Simulation summary

Crystal; Case; Method; Remark; N-N distance in the transition state (breaking bond) [Å]; Magnitude of the transition state's imaginary frequency (rigid slab) [cm-1]; Net Bader charge on the adsorbate in the transition state [e]; Zero-point correction to the forward barrier [eV]
(CH3)2NNH2(a) → N(CH3)2(a) + NH2(a) on the copper (111) surface; -; rev-vdW-DF2; -; 2.17; 269; -0.30; -0.15
reaction N2* → 2 N* on Co/Si-terminated CoSi(100) precovered with 15.4 Si per nm²; 1.17 nm² cell; rev-vdW-DF2; the surface itself rearranges; 1.94; 479; -3.45; 0.01
W(110): N2* → 2 N*; -; rev-vdW-DF2; -; 1.79; 473; -1.87; -0.04
reaction N2H4* → 2 NH2* on N-terminated ε-TaN(10-11); -; rev-vdW-DF2; -; 1.72; 662; -0.19; -0.10
dissociation of adsorbed N2H4 into 2 adsorbed NH2 on Ru(0001) at a Cp precoverage of 1.9 nm⁻²; 1.59 nm² cell; rev-vdW-DF2; -; 1.80; 462; -0.10; -0.09
dissociation of adsorbed N2H4 into 2 adsorbed NH2 on Mo(110) at a Cp precoverage of 1.7 nm⁻²; 1.75 nm² cell; rev-vdW-DF2; -; 1.75; 566; -0.24; -0.10
NHNH_ad → 2 NH_ad on Hf/N-terminated HfN(100); -; rev-vdW-DF2; the program warned about an electronic state; 1.93; 537; -1.50; -0.09
elementary step N2H4* → 2NH2* on the Ir(111) surface; -; rev-vdW-DF2; -; 1.89; 306; 0.04; -0.09
Rh(211): N2* → 2 N*; -; rev-vdW-DF2; -; 1.84; 445; -1.07; -0.05
N2* → 2 N* on Si-terminated PtSi(011) (b < a < c setting); -; rev-vdW-DF2; "a structure isn't fully relaxed; the surface itself rearranges; a much lower path may exist"; 2.33; 331; -2.79; -0.02